DFT results

compound & symmetry & method & remark & result \\
\hline
CuLaRh & Imma, No. 74 & r2SCAN meta-GGA & - & mean Bader effective charge Q$_{B}$ of La 1.25 e; mean Bader effective charge Q$_{B}$ of Rh -0.94 e; mean Bader effective charge Q$_{B}$ of Cu -0.31 e \\
Hf$_{5}$Rh$_{6}$Sc & Cmmm, No. 65 & r2SCAN meta-GGA & - & DOS(E$_{F}$) 0.84 per eV per atom \\
Ca$_{3}$Pd$_{3}$Sn & Cmcm, No. 63 & r2SCAN meta-GGA & - & imaginary part of the dielectric constant due to interband transitions at 3 eV 6.4; imaginary part of the dielectric constant due to interband transitions at 5 eV 4.6 \\
PtSe$_{4}$ & P2$_{1}$/c, No. 14 & r2SCAN+rVV10 & - & mean Bader effective charge Q$_{B}$ of Pt 0.14 e; mean Bader effective charge Q$_{B}$ of Se -0.03 e \\
PdSn$_{4}$Sr$_{2}$Zn$_{3}$ & P$\bar{4}$m2, No. 115 & r2SCAN meta-GGA & - & imaginary part of the dielectric constant due to interband transitions at 0.5 eV 54; imaginary part of the dielectric constant due to interband transitions at 0.75 eV 35; imaginary part of the dielectric constant due to interband transitions at 1 eV 31; imaginary part of the dielectric constant due to interband transitions at 1.25 eV 15; imaginary part of the dielectric constant due to interband transitions at 1.5 eV 10; imaginary part of the dielectric constant due to interband transitions at 2 eV 16 \\
Sr3Ga9Al2 & Immm & r2SCAN meta-GGA & - & ΔE$_{f}$ -0.38 eV/atom \\
Br$_{4}$I$_{2}$K$_{2}$Th & I4/mmm, No. 139 & r2SCAN+rVV10 & - & normalized first moment of the occupied I 5p projected density of states about the VBM -0.95 eV; occupation n_4p per Br atom 5.4; normalized first moment of the occupied Br 4p projected density of states about the VBM -1.42 eV \\
La$_{6}$NiSn$_{2}$ & P$\bar{6}$2m, No. 189 & r2SCAN meta-GGA & metallic, and in good metals electrons carry most of the heat & ratio of bulk modulus to shear modulus 2.31; v$_{l}$ 3.22 km s⁻¹; transverse elastic wave velocity v$_{t}$ 1.68 km s⁻¹; mean sound speed 1.88 km s⁻¹; θ$_{D}$ 178 K; minimum lattice thermal conductivity 0.37 W m-1 K-1 \\
PdPtS$_{4}$ & C2/m, No. 12 & HSE06 hybrid DFT & - & calculated lowest direct bandgap 1.52 eV; bandgap calculated with spin–orbit coupling (SOC) 1.13 eV; calculated E$_{g}$^dir (with SOC) 1.53 eV \\
Ga$_{6}$Ni$_{5}$Sc$_{3}$ & Pmmn, No. 59 & r2SCAN meta-GGA & - & occupation n_4p per Ga atom 2.5; Ga 4p-band center vs. E$_{F}$ (occupied states) -3.43 eV \\
RuIr2Cu & P4/mmm & r2SCAN meta-GGA & - & cell volume per atom 13.4 Å³/atom \\
AlBa$_{4}$NbO$_{8}$ & P2$_{1}$/c, No. 14 & r2SCAN shifted to the HSE06 gap & - & index of refraction for a-polarized light (589 nm) 1.96; n$_{b}$(589 nm) 1.98; RI (λ = 589 nm, ⊥ ab plane) 1.99 \\